Calculated properties

At the optB88-vdW//rev-vdW-DF2 level, SiH3Cl(ad) → SiH2Cl(ad) + H(ad) on NiSi(111) (Ni/Si-terminated) with dmap precoverage 1.9 nm⁻² (1.54 nm² cell, dmap: 1-dimethylamino-2-propoxide) (remark: not checked against measurements; the layer rearranges into a lower form than its reference; the layer has a lower arrangement that the search missed) shows a reaction energy (each species adsorbed separately) of -0.94 eV.
At the optB88-vdW//rev-vdW-DF2 level, the ligand-loss step Al(CH3CH(CH2)CH3)Cl_ads → AlCl_ads + CH3CH(CH2)CH3_ads on the Al/Ru-terminated RuAl(110) slab (remark: this method puts whole depositions too far uphill) shows a reaction energy (each species adsorbed separately) of -0.03 eV.
At the RPBE//rev-vdW-DF2 level, the elementary step HCOO* + * → CO2* + H* on Pt(111) (remark: not checked against measurements) shows a reaction energy (each species adsorbed separately) of -0.78 eV.
At the rev-vdW-DF2//r²SCAN+rVV10 level, the etch step *OH + *OH → *O + H2O(g) (H2O forming from OH and a neighbouring OH; once the site has reacted with 2 HCl) on clean bixbyite-type In2O3(111) (cell area 1.78 nm²) (remark: not checked against measurements; other bonds change too; the initial surface may have a lower form) shows a reaction energy (to the separated products, at the best site found) of 1.94 eV.
At the r²SCAN+rVV10//rev-vdW-DF2 level, the cleavage of AlCl3I* into AlCl2I* and Cl* on the Al/Cu-terminated (101) surface of θ-phase CuAl2 (remark: this method puts whole depositions too far uphill) shows a reaction energy (each species adsorbed separately) of -0.74 eV.
At the r²SCAN on r²SCAN+rVV10 geometries level, the reaction Se-Se + H2 → Se-H + H-Se of one molecule with one Se-Se bond in a-GeSe2 (lowest value found among bonds of this type) (remark: the same calculation in r2SCAN+rVV10 missed its lab check on reaction energies; a learned potential made the glass) shows a reaction energy (from the free gas and the empty glass, negative if favourable) of -0.23 eV.
At the optB88-vdW//rev-vdW-DF2 level, the reaction Ta(CH3OH)(CH3O)4N* → Ta(CH3O)4N* + CH3OH* on N-terminated ε-TaN(10-11) (remark: this method puts whole depositions too far uphill) shows a reaction energy (each species adsorbed separately) of -1.02 eV.
At the r²SCAN+rVV10 level, the reaction O-H* + (O)2MoCl3* → (O)3MoCl2* + HCl (later ligand exchange; following O-H* + MoCl5 → O-MoCl4* + HCl and then O-H* + O-MoCl4* → (O)2MoCl3* + HCl; the grafted Mo is bonded to two O and one OH of the surface) on hydroxylated α-Al2O3(0001), with 15.3 bridging OH per nm² (1.37 nm² cell) (remark: not checked against measurements) shows a reaction energy (to the separated products) of 1.11 eV, a reaction energy (to the separated products, at the best site found) of 1.03 eV, a reaction energy (to the adsorbed products, before desorption) of 0.58 eV and a desorption energy of the gaseous product of 0.53 eV.
At the RPBE//r²SCAN+rVV10 level, the ligand transfer F* + HCOOH → HCOO* + HF, which hands HCOO to a top Al atom (originally bonded to 4 F and 2 O) on amorphous AlOF (1.39 nm² supercell) (remark: not checked against measurements; one site of one small amorphous model; other bonds change too; the product has a lower form; the starting site has a lower form) shows a reaction energy (from the separated reactants to the separated products) of 1.54 eV and a desorption energy of the gaseous product of 0.99 eV.
At the RPBE//rev-vdW-DF2 level, HfF4* → HfF3* + F* on Hf/N-terminated HfN(100) (remark: this method puts whole depositions too far uphill) shows a reaction energy (each species adsorbed separately) of 0.20 eV.
At the r²SCAN+rVV10 level, the reaction GeCl3* → GeCl2* + Cl* (decomposition of an adsorbed fragment; the group's Cl moves to a surface Ge atom that is two bonds from its site, and its Ge atom bonds to a surface Ge atom that is two bonds from its site) at the two atoms of one dimer (Ge-GeCl3 and Ge-Cl) on otherwise unpassivated Ge(001)-(2×1) (2.56 nm² supercell) (remark: not checked against measurements) shows a reaction energy (to the product, at the best site found) of -0.49 eV.
According to RPBE//rev-vdW-DF2, Al(CH3)3Br* dissociation to Al(CH3)3* + Br* on the (110) face of Al-terminated D0₂₃ (ZrAl3-type) ZrAl3 (remark: this method puts whole depositions too far uphill) has a reaction energy (each species adsorbed separately) of -0.43 eV.
At the r²SCAN+rVV10 level, the reaction Al-N + H2S → Al-SH + H-N of one molecule with one Al-N bond in amorphous AlN (at one 1.87 Å bond picked as typical, with the attacked Al bonded to 4 N, and the leaving N to 3 Al at angles of 110° and 114° to the bond) (remark: this method missed its lab check on reaction energies; a learned potential made the glass; other bonds change too; the search is unsure in glasses with a metal; the molecule falls apart with no barrier; the attacked bond doesn't fully break) shows a reaction energy (from the free gas and the empty glass, negative if favourable) of 3.53 eV.
According to optB88-vdW//rev-vdW-DF2, the reaction Co(CH3CH(CH3)NC(CH3)NC(CH3)CH3)* → Co* + CH3CH(CH3)NC(CH3)NC(CH3)CH3* on Co/Si-terminated CoSi(100) (remark: this method puts whole depositions too far uphill) has a reaction energy (each species adsorbed separately) of 0.48 eV.
At the r²SCAN+rVV10//rev-vdW-DF2 level, SiBr2I2* dissociation to SiBr2I* and I* on Mo/Si-terminated t-MoSi2(110) (remark: not checked against measurements) shows a reaction energy (each species adsorbed separately) of -0.73 eV.
According to r²SCAN+rVV10, the reaction CH3* + H* → CH2* + H2(g) (elimination from an adsorbed fragment; the group's H leaves with the other site's H, and its C atom bonds to that site) at two bonded surface atoms (In-CH3 and N-H) on otherwise unpassivated InN(10-10) surface (1.61 nm² supercell) (remark: not checked against measurements; other bonds change too) has a reaction energy (to the separated products) of 2.17 eV, a reaction energy (to the adsorbed products, before desorption) of 2.08 eV and a desorption energy of the gaseous product of 0.09 eV.
According to rev-vdW-DF2, the CH2CHCHCH* + O* → CH2CHCCH* + OH* step on the (100) surface of Ir (remark: not checked against measurements) has a reaction energy (each species adsorbed separately) of -0.36 eV.
According to optB88-vdW//rev-vdW-DF2, the reaction SiCl4* → SiCl3* + Cl* on Si-terminated ZrSi2(021) (axes c < a < b) (remark: not checked against measurements) has a reaction energy (each species adsorbed separately) of -1.61 eV.
According to optB88-vdW//rev-vdW-DF2, the dissociation of adsorbed HCl into adsorbed Cl and H on Al-terminated Ni2Al3(10-11) (remark: not checked against measurements) has a reaction energy (each species adsorbed separately) of -2.33 eV.
At the RPBE//rev-vdW-DF2 level, CH3CH2I* → CH3CHI* + H* on Ru(0001) precovered with 9.8 CO/nm² (supercell area of 1.02 nm²) (remark: not checked against measurements; an adsorbed state may be short-lived) shows a reaction energy (each species adsorbed separately) of 1.43 eV.
According to r²SCAN+rVV10//rev-vdW-DF2, bond scission in CH3OH* to give CH3* and OH* on Mo(321) with a pre-existing N(CH3)2 adlayer of density 3.6 nm⁻² (supercell area of 1.11 nm²) (remark: not checked against measurements) has a reaction energy (each species adsorbed separately) of -2.45 eV.
At the RPBE//r²SCAN+rVV10 level, the reaction C2H5* + H* → C2H6(g) (recombinative desorption) at two bonded surface atoms (In-C2H5 and As-H) on otherwise unpassivated InAs(110) surface (1.57 nm² supercell) (remark: not checked against measurements) shows a reaction energy (to the separated products) of -0.96 eV, a reaction energy (to the adsorbed products, before desorption) of -0.80 eV and a desorption energy of the gaseous product of -0.16 eV.
At the rev-vdW-DF2 on r²SCAN+rVV10 geometries level, the reaction Si-OH + HBr → Si-Br + H2O of one molecule with one Si-OH bond in amorphous SiO2 with one OH group to six Si (modelled as Si36O75H6) (at one 1.61 Å bond picked for a low transition state, with the attacked Si bonded to 4 O, and the leaving O to 1 H and 1 Si at an angle of 125° to the bond) (remark: the same calculation in r2SCAN+rVV10 missed its lab check on reaction energies; the glass is a bond-switching model) shows a reaction energy (from the free gas and the empty glass, with the by-product removed to the gas, negative if favourable) of 0.53 eV.
According to rev-vdW-DF2, the reaction COH* → OH* + C* on Al/Cu-terminated η2-CuAl(001) (axes b < c < a) (remark: not checked against measurements) has a reaction energy (each species adsorbed separately) of -1.59 eV.